[DFT (LDA)] In7GaAs8 (Pm, no. 6), (001)-plane biaxial strain: -0.75%: volume = 27 Å³/atom
[SevenNet-l3i5 (machine-learned potential)] ScAu2 (I4/mmm, no. 139): volume = 19 Å³/atom